{"formula": "[Ti(C2H3O3)(OH)(H2O)4]²⁺ dissolved in water", "case": "octahedral, singlet, ligand bound by 1 alcohol O, protonated at carboxyl O; ligand, in any protonation state: glycolate", "xc": "ωB97M-V/SMD//B3LYP-D4 with no outer waters", "IAO partial charge of Ti [e]": 1.51, "intrinsic atomic orbital charge on the glycolate ligand [e]": -0.11, "average net charge per water ligand from IAO population analysis [e]": 0.21, "sum of IAO atomic charges over the OH ligand [e]": -0.24, "max q_IAO(H) [e]": 0.454}
{"formula": "wurtzite gallium mononitride", "sg": "No. 186", "case": "Li_Ga–Sn_Ga pair, charge -1, Cs symmetry, local vibrational mode: the 6th highest of 9, mainly a stretch of N-Li, in a phonon gap", "xc": "r2SCAN", "mode kinetic energy fraction on the smaller contributor of 2 nearby Ga atoms": 0.02, "angle between the c axis and the displacement of the defect Li atom [degrees]": 4}
{"formula": "MgSiO3 in non-crystalline form", "case": "one triplet O2 molecule", "xc": "r²SCAN+rVV10", "remark": "not checked against measurements; a learned potential made the glass; the search can miss sites where the gas takes an electron or reacts", "E(host + gas) − E(host) − E(free gas) at the most stable site (median of 5 cells) [eV]": -0.01, "ZPE-corrected solution energy at the most stable site (relative to the free gas, negative if bound, median of 5 cells) [eV]": 0.04}
{"formula": "tetragonal HfO2 (P42/nmc) doped with carbon on 1.56% of the anion sites, charge-balanced by oxygen vacancies on 1.56% of the O sites", "case": "Hf32CO62 periodic cell, no epitaxial constraint, relaxed lattice", "xc": "r2SCAN", "remark": "not checked against measurements; the tetragonal cell is distorted, and is tetragonal only on average; the cell is held, and may deform if free", "one third of the trace of the optical dielectric tensor": 4.81}
{"formula": "Ru in place of Si at the coincidence-lattice heterointerface of C54 TiSi2(001) and body-centred cubic Ta(110)", "case": "interface of 6:15 surface cells with one solute atom in each 1.18 nm², lattices rotated 10.7° relative to each other, Ta strain components 1.6% and 0.2%, shortest cell edge a and longest c", "xc": "r2SCAN", "remark": "this method missed its lab check; an idealized interface, with no sites tried inside the Ta; the conductor would break within itself first", "Δ(2γ_int) per solute atom in the Rice-Wang model, solute on the TiSi2 fracture surface (negative = embrittling) [eV]": 0.09, "solute-induced change in the work of separation per unit area, with the solute left on the TiSi2 fracture surface [J/m2]": 0.01}
{"formula": "tetragonal (P42/nmc) ZrO2 with Ga on 3.12% of the cation sites and V on 3.12% of the cation sites", "case": "stress-free, one quasi-random Zr30GaVO64 cell", "xc": "r²SCAN+rVV10", "crystal density [g cm⁻³]": 6.014, "effective phonon frequency of the polar modes [cm⁻¹]": 226}
{"formula": "gas-phase reaction of Sc(N(CH3)2)3 with Si2H6 to form Sc(N(CH3)2)2(SiH3) and SiH3N(CH3)2", "xc": "transition-state theory with Eckart tunneling on r²SCAN-D4//ωB97X-D3(BJ)", "remark": "not checked against measurements; overstated, as the saddle lies below the reactants", "log10 of the bimolecular rate constant in cm³/(molecule·s) at 100 °C (high-pressure limit)": -14.8, "log10 of the bimolecular rate constant in cm³/(molecule·s) at 200 °C (high-pressure limit)": -14.2, "log10 of the bimolecular rate constant in cm³/(molecule·s) at 300 °C (high-pressure limit)": -14.4, "log10 of the bimolecular rate constant in cm³/(molecule·s) at 400 °C (high-pressure limit)": -14.5}
{"formula": "second transition state (TS2) in the mechanism by which H3PO4 cleaves the Al–As bond of Al(OH)2(H2O)-AsH2 (a cluster representing AlAs) in water", "case": "3 further explicit waters, etchant at 1 mol/L, a path on which the metal first binds the new group; at this point: 2 H transfers", "xc": "ωB97M-V/SMD//B3LYP-D4", "WBI of the Al–As bond to the leaving group": 0.71, "IAO net charge q(Al) of the central atom [e]": 1.26, "partial charge on the leaving arsenic from intrinsic atomic orbital analysis [e]": -0.37}